formula & symmetry & system & method & remark & result \\
\hline
trigonal Al3 Ga3 La2 Pd1 Pt3 & P3m1, trigonal & - & PBE & doubtful: it includes the strain energy of another functional's geometry & ΔH$_{mix}$ relative to La$_{2}$Pd$_{4}$Ga$_{3}$Al$_{3}$ (P6/mmm) and La$_{2}$Pt$_{4}$Ga$_{3}$Al$_{3}$ (P6/mmm) -3.552 meV/atom \\
rhombohedral Al1 Ga1 Mg3 O6 & R3m, rhombohedral & neutral Ga-site vacancy, periodic cell with 44 atoms & r2SCAN+D3(BJ) & - & M$_{tot}$ per cell 3 μ_B; maximum site-projected spin moment 0.609 μ_B \\